First-principles data

When orthorhombic KHo2CuSe4 [#63] is calculated with r2SCAN+rVV10, the me* along a is 0.27 m0, the effective electron mass in the b direction is 1.1 m0 and the me* along c is 2.8 m0.